Calculated properties

We ran r2SCAN ΔSCF on HSE06 geometries on a Hf atom (bonded to 6 O at 2.00 to 2.32 Å; 0.0 Å from the defect's centre; 2.0 Å into the amorphous HfO2 from the interface) at a regular Hf atom (as a self-trapping site) (charge -2; 2.0 Å into the amorphous HfO2 from the interface) in a stack of amorphous HfO2 on amorphous SiO2 (remark: atoms' shifts narrowly missed their lab check; one small model of the interface; includes a wider rearrangement of the stack; the frozen core made Hf's shifts 21% too large in test molecules) and found that its Hf 4f binding energy shift relative to the average inside the defect-free amorphous HfO2 is -1.86 eV.
When wurtzite GaN with In on 33.3% of the cation sites ((0001) film at +2% biaxial strain, one quasi-random Ga32In16N48 cell, lowest unconstrained path found for polarization reversal in 48 formula units) is calculated with r2SCAN+rVV10, the VTS per cation is 26.33 Å³, the c/a at the transition state is 1.601 and the theoretical E_gap (at the transition state) is 1.05 eV.
We ran transition-state theory on ωB97M-V//r2SCAN+rVV10 on the reaction O-H* + Hf(NMe2)4 → O-Hf(NMe2)3* + HNMe2 (Hf(NMe2)4 = tetrakis(dimethylamido)hafnium) at a full inhibitor layer of 3-hexyne (bound by hexyne + H* → C6H11*; 2.5 per nm²), less one molecule per cell, on amorphous HfO2 with 6.7 OH per nm² (1.19 nm² cell, gas at 10 Pa) (remark: not checked against measurements; one patch of a glass that a learned potential made; with estimated vibrations) and found that its log10 of the site-normalised net rate (s⁻¹) at 150 °C, parallel reactions not considered is 3.5, its log10 of the site-normalised net rate (s⁻¹) at 250 °C, parallel reactions not considered is 1.5 and its log10 of the site-normalised net rate (s⁻¹) at 350 °C, parallel reactions not considered is 0.2.
We ran r2SCAN+rVV10 on atomic H adsorbed on fluorinated wurtzite ZnO(10-10), with 11.9 F per nm² (coverage of 0.75 × 10¹⁴ cm⁻²) (remark: a self-trapped state could be lower; the gap nearly closes, so it's sensitive to the cell and method; the surface is metastable, as it has a lower form; a bond of the surface opens) and found that its length of the shortest adsorbate-to-surface H-O bond is 0.97 Å.